DFT results

[r2SCAN+rVV10] Pt2InSn (P-6m2), partner: GaN(10-10): work of adhesion Wad on GaN(10−10) (r2SCAN+rVV10) = 1.71 J/m², r2SCAN+rVV10 wetting ratio with GaN(10−10) = 0.66
[r2SCAN+rVV10] ScTc2SiC (Cmcm), partner: GaN(10-10): work of adhesion Wad on GaN(10−10) (r2SCAN+rVV10) = 2.38 J/m², r2SCAN+rVV10 wetting ratio with GaN(10−10) = 0.51
[r2SCAN+rVV10] CrB-type ScSi (Cmcm), partner: GaN(10-10), face: (1 1 1): work of adhesion Wad on GaN(10−10) (r2SCAN+rVV10) = 1.88 J/m², r2SCAN+rVV10 wetting ratio with GaN(10−10) = 0.64, specific interfacial energy σ with the (10−10) face of GaN calculated using r2SCAN+rVV10 = 1.68 J/m²
[r2SCAN+rVV10] Nb3N2 (P6_322): work of adhesion Wad on GaN(10−10) (r2SCAN+rVV10) = 3.30 J/m², specific interfacial energy σ with the (10−10) face of GaN calculated using r2SCAN+rVV10 = 1.72 J/m², r2SCAN+rVV10 wetting ratio with GaN(10−10) = 0.56
[r2SCAN+rVV10] Hf3N2 (R-3c), partner: GaN(10-10), face: (0 1 2): work of adhesion Wad on GaN(10−10) (r2SCAN+rVV10) = 3.37 J/m², r2SCAN+rVV10 wetting ratio with GaN(10−10) = 0.69, specific interfacial energy σ with the (10−10) face of GaN calculated using r2SCAN+rVV10 = 1.16 J/m²